Computed values

When Na2AlGaSi4O12 (space group C2, #5) is calculated with PBEsol+D3(BJ), the electron effective mass m* is 0.44 mₑ.
When Li4ZrTiSi2O10 (space group P4mm, #99) is calculated with GGA-PBEsol, the electron effective mass m* is 1.85 mₑ.
When MgCdZn3O5 (space group Cm, #8) is calculated with GGA-PBE, the electron effective mass m* is 0.17 mₑ.
We ran GGA-PBEsol on Na2AgAl3O6 (space group C2/m) and found that its electron effective mass m* is 0.37 mₑ.
When ScInGe2O7 (space group C2, #5) is calculated with r²SCAN, the electron effective mass m* is 0.39 mₑ.
When Mg2Cd3ZnO6 (space group C2/m, #12) is calculated with revPBE, the electron effective mass m* is 0.17 mₑ.
We ran GLLB-SC on ZnPS3 (space group C2/m, #12) and found that its electron effective mass m* is 0.32 mₑ.
We ran GGA-PBEsol on SnC3Si8 (space group Cm, #8) and found that its electron effective mass m* is 0.29 mₑ.